With DFT (r2SCAN), we obtain for the recoil ejection of Si(OH)2 from the surface of reconstructed amorphous SiO$_2$ with OH, plus 0.7 HF per nm² (Si(OH)$_2$ recoiling as a unit along the outward normal, bound to the surface by 2 Si–O bonds, its Si initially 2.52 Å below the uppermost atom, 1.45 nm² supercell at 0 K) (remark: not checked against measurements; a learned potential made the glass) a rigid separation energy of neutral Si(OH)$_2$ from the surface (no atoms relaxed) of 11.05 eV.